At the LDA level, Co2RuPd2Si5 (space group P4mm) shows a density of states N(E) averaged over approximately E_F ± 0.2 eV of 0.518 states/eV per atom.
At the PBE level, Hg3 P1 Sb1 (space group Pmm2, orthorhombic) shows a density of states N(E) averaged over approximately E_F ± 0.2 eV of 0.344 states/eV per atom.
According to PBE, C1 N1 Nb1 Ti1 (space group P3m1, trigonal) has a density of states N(E) averaged over approximately E_F ± 0.2 eV of 0.573 states/eV per atom.
At the PBEsol level, Al4 Co1 Ni3 (space group Im-3m, cubic) shows a density of states N(E) averaged over approximately E_F ± 0.2 eV of 0.563 states/eV per atom, a spin polarisation in the vicinity of the Fermi level of -18.48 % and a largest atomic spin magnetic moment of 0.584 Bohr magnetons.
At the PBEsol level, Au1 Ga1 Te2 (space group P4/nmm, tetragonal) shows a density of states N(E) averaged over approximately E_F ± 0.2 eV of 0.419 states/eV per atom.
At the PBEsol level, Sb2 Th1 (space group P4/nmm, tetragonal) shows a density of states N(E) averaged over approximately E_F ± 0.2 eV of 0.391 states/eV per atom, a G_Hill of 32.16 GPa, a Hill Young's modulus E_H of 85.20 GPa, an elastic stiffness c11 of 127.2 GPa, an elastic stiffness c12 of 77.15 GPa and an elastic stiffness c13 of 55.07 GPa.
According to r2SCAN, As2 P1 Pd4 Sb1 Sr2 (space group P4mm, tetragonal) has a density of states N(E) averaged over approximately E_F ± 0.2 eV of 0.406 states/eV per atom.
According to PBEsol, an isolated sheet of Sr1 Te6 Zr1 (biaxially strained in plane by -0.75%) has a density of states N(E) averaged over approximately E_F ± 0.2 eV of 0.365 states/eV per atom, an E_strained − E_unstrained of 1.690 meV/atom and an average in-plane stress σ_2D (+ tensile, − compressive) of -1.590 N/m.